Calculated properties

We ran DD-PBE0 on HSE06 geometries on a vacancy–P defect pair (V_{Si}–P_{Si}) in 4H-SiC (P6_3mc, No. 186) (4H polytype, charge -2, spin 1/2, on the hexagonal site of Si and the quasi-cubic site of Si, about C1 symmetry, nucleus: C with 3 Si at 1.78 to 1.79 Å, 3.38 Å from the atom with the most spin) and found that its isotropic ¹³C hyperfine coupling constant is 28.0 MHz, its b(¹³C) (where A∥ = a + 2b) is 14.0 MHz and its spin-up minus spin-down electron count in the atom's Voronoi cell is 0.150 electrons.